First-principles data

the reaction CHCH2OH* + O* → CCH2OH* + OH* on Ru(0001) was studied in r²SCAN+rVV10//rev-vdW-DF2 (remark: the same calculation in rev-vdW-DF2 missed its lab check), where its activation barrier from the separately adsorbed reactants equals 1.59 eV. Within optB88-vdW//rev-vdW-DF2, the reaction Mo(acac)2* + O* → Mo(acac)* + CH3C(O)2CHC(CH3)O* on Mo(321) (acac: acetylacetonate) (remark: the same calculation in rev-vdW-DF2 missed its lab check; a much lower path may exist; only an estimate, as no saddle converged) is found to have an activation barrier from the separately adsorbed reactants of 2.37 eV.